[r²SCAN] a-InGaZnO₄ (low density, 5.53 g/cc), O atom (bonded to 1 In, 1 Ga and 2 Zn; 2.46 Å from the defect) at interstitial H (charge -1; as H on metal; nearest metals Zn at 1.7 Å, In at 1.9 Å, Zn at 2.9 Å, In at 2.9 Å and In at 3.4 Å) (remark: not checked against measurements; a learned potential made the glass; usually not the lowest form at this charge; without the cell's charged background, about 0.2 eV higher per unit of positive charge; with the core hole its sign may differ): initial-state O 1s binding-energy shift (relative to its element's mean in the defect-free film) = 0.29 eV, initial-state O 1s binding-energy shift (relative to the same atom without the defect) = -0.29 eV